Formula & Space group & Functional & Result \\
\hline
BaHgCr2O8 & R-3 & r2SCAN & quadrupole coupling size (Hg) 11.4 MHz; highest NQR line (Hg) 5.68 MHz \\
La8IrAu2C & P-1 & r2SCAN & quadrupole coupling size (Au) 178 MHz; highest NQR line (Au) 95.8 MHz \\
BaAuAl & P213 & r2SCAN & quadrupole coupling size (Au) 561 MHz; highest NQR line (Au) 281 MHz \\
CoNi4Ir2 & C2/m & r2SCAN & quadrupole coupling size (Ir) 45.9 MHz; highest NQR line (Ir) 24.7 MHz \\
Ni2IrAu & P4/mmm & r2SCAN & quadrupole coupling size (Ir) 37.8 MHz; highest NQR line (Ir) 18.9 MHz; field gradient Vzz (Au) 8.89 ×10²¹ V/m²; field gradient's asymmetry (Au) 0.00; quadrupole coupling size (Au) 118 MHz; highest NQR line (Au) 58.8 MHz \\
MgZr2Au & P4mm & r2SCAN & quadrupole coupling size (Au) 97.5 MHz; highest NQR line (Au) 48.7 MHz \\
CaIrGa2Al2 & Pmma & r2SCAN & quadrupole coupling size (Ir) 24.2 MHz; highest NQR line (Ir) 13.9 MHz \\
RbHgSbSe3 & P21/c & r²SCAN+rVV10 & quadrupole coupling size (Hg) 143 MHz; highest NQR line (Hg) 74.4 MHz \\